HgIn2Te3Se (#1) was studied in G₀W₀@r2SCAN (with r2SCAN's spin-orbit coupling added), where its theoretical least direct gap by G0W0 with spin-orbit coupling equals 1.22 eV and its theoretical excess of the least direct gap over the band gap by G0W0 with spin-orbit coupling equals 0.00 eV.
Within G₀W₀@r2SCAN (with r2SCAN's spin-orbit coupling added), bismuth(III) fluoride (#167) is found to have a theoretical least direct gap by G0W0 with spin-orbit coupling of 3.83 eV and a theoretical excess of the least direct gap over the band gap by G0W0 with spin-orbit coupling of 0.00 eV.
Within G₀W₀@r2SCAN (with r2SCAN's spin-orbit coupling added), BiSF (#129) is found to have a theoretical least direct gap by G0W0 with spin-orbit coupling of 2.23 eV and a theoretical excess of the least direct gap over the band gap by G0W0 with spin-orbit coupling of 0.22 eV.
B4As3P (#121) was studied in G₀W₀@r2SCAN (with r2SCAN's spin-orbit coupling added), where its theoretical least direct gap by G0W0 with spin-orbit coupling equals 2.19 eV and its theoretical excess of the least direct gap over the band gap by G0W0 with spin-orbit coupling equals 0.20 eV.
Within G₀W₀@r2SCAN (with r2SCAN's spin-orbit coupling added), CsKI2 (#123) is found to have a theoretical least direct gap by G0W0 with spin-orbit coupling of 5.97 eV and a theoretical excess of the least direct gap over the band gap by G0W0 with spin-orbit coupling of 0.00 eV.
Mg2CdS3 (#36) was studied in G₀W₀@r2SCAN (with r2SCAN's spin-orbit coupling added), where its theoretical least direct gap by G0W0 with spin-orbit coupling equals 4.40 eV and its theoretical excess of the least direct gap over the band gap by G0W0 with spin-orbit coupling equals 0.00 eV.
Ca2SnTeO7 (Imma) was studied in G₀W₀@r2SCAN (with r2SCAN's spin-orbit coupling added), where its theoretical least direct gap by G0W0 with spin-orbit coupling equals 4.92 eV and its theoretical excess of the least direct gap over the band gap by G0W0 with spin-orbit coupling equals 0.09 eV.
Na2GeS3 (#41) was studied in G₀W₀@r2SCAN (with r2SCAN's spin-orbit coupling added), where its theoretical least direct gap by G0W0 with spin-orbit coupling equals 4.44 eV and its theoretical excess of the least direct gap over the band gap by G0W0 with spin-orbit coupling equals 0.00 eV.